{"compound": "orthorhombic CsLuCdS3", "space_group": "No. 63", "method": "MACE-MPA-0 (machine-learned potential)", "ΔEf [eV atom⁻¹]": -1.4}
{"compound": "YCuS2", "space_group": "C2/m", "method": "DFT-HSE06", "ΔEf [eV atom⁻¹]": -1.6}
{"compound": "monoclinic Ba3TaS6", "space_group": "No. 12", "method": "MACE-MPA-0 (machine-learned potential)", "ΔEf [eV atom⁻¹]": -1.5}
{"compound": "MnAu5", "space_group": "Pmmn", "method": "DFT-r2SCAN", "remark": "doubtful: it includes the strain energy of another functional's geometry", "ΔEf [eV atom⁻¹]": -0.1}
{"compound": "tetragonal MnCoPd2Ge8", "space_group": "No. 107", "method": "MACE-MPA-0 (machine-learned potential)", "remark": "not the ground state", "ΔEf [eV atom⁻¹]": 0.0}
{"compound": "tetragonal Ti4PdCu", "space_group": "No. 97", "method": "vdW-DF2", "ΔEf [eV atom⁻¹]": -0.1}
{"compound": "rhombohedral Cr3MnSe8", "space_group": "No. 166", "method": "DFT (LDA)", "remark": "doubtful: it includes the strain energy of another functional's geometry", "ΔEf [eV atom⁻¹]": -0.3}
{"compound": "tetragonal Zn4NiCuGa2", "space_group": "No. 123", "method": "DFT-HSE06", "remark": "doubtful: it includes the strain energy of another functional's geometry", "ΔEf [eV atom⁻¹]": 0.0}
{"compound": "cubic yttrium monocarbide (YC)", "space_group": "No. 225", "method": "r2SCAN+SOC", "ΔEf [eV atom⁻¹]": -0.2}
{"compound": "HgMn3S2Te2", "space_group": "R3m", "method": "MACE-MPA-0 (machine-learned potential)", "ΔEf [eV atom⁻¹]": -0.3}
{"compound": "tetragonal Sr2InBi5", "space_group": "No. 139", "system": "initialized in the I4/mmm phase", "method": "DFT-PBEsol", "ΔEf [eV atom⁻¹]": -0.5}
{"compound": "monoclinic CdPb2O2Cl2", "space_group": "No. 12", "method": "r2SCAN+rVV10", "ΔEf [eV atom⁻¹]": -1.4}
{"compound": "orthorhombic Mn3AgAl4", "space_group": "No. 47", "method": "PET-OMat-S (machine-learned potential)", "ΔEf [eV atom⁻¹]": -0.2}
{"compound": "tetragonal Ni5CuGa4", "space_group": "No. 123", "method": "N12", "ΔEf [eV atom⁻¹]": -0.5}
{"compound": "orthorhombic Sn3Pb3C4Ge2", "space_group": "No. 25", "method": "PET-OMAD-S (machine-learned potential)", "ΔEf [eV atom⁻¹]": 0.9}
{"compound": "LiGaSe2", "space_group": "Pccm", "system": "Pccm order with 50% unlike pairs", "method": "PET-OMat-S (machine-learned potential)", "remark": "doubtful: it includes the strain energy of another functional's geometry", "ΔEf [eV atom⁻¹]": -0.8}
{"compound": "Mo4NiGaC2", "space_group": "P-6m2", "method": "DFT-PBEsol", "ΔEf [eV atom⁻¹]": -0.1}
{"compound": "rhombohedral YScIn2N4", "space_group": "No. 160", "method": "TM", "remark": "doubtful: it includes the strain energy of another functional's geometry", "ΔEf [eV atom⁻¹]": -0.9}
{"compound": "Al3BNP3", "space_group": "Cm", "method": "DFT-r2SCAN", "ΔEf [eV atom⁻¹]": -0.5}
{"compound": "SnGeSi4N8", "space_group": "I-4", "method": "DFT-HSE06", "remark": "doubtful: two programs disagree under PBEsol", "ΔEf [eV atom⁻¹]": -0.7}
{"compound": "Au4Si3Sb", "space_group": "I4/mmm", "method": "DFT-r2SCAN", "ΔEf [eV atom⁻¹]": 0.2}
{"compound": "tetragonal Ta3PdIr2", "space_group": "No. 123", "method": "DFT-HSE06", "ΔEf [eV atom⁻¹]": -0.6}
{"compound": "monoclinic Y3ScGeBiSe2", "space_group": "No. 6", "method": "DFT-PBEsol", "ΔEf [eV atom⁻¹]": -1.4}
{"compound": "Cd6HgS7", "space_group": "R3m", "method": "SG4", "remark": "doubtful: it includes the strain energy of another functional's geometry", "ΔEf [eV atom⁻¹]": -0.5}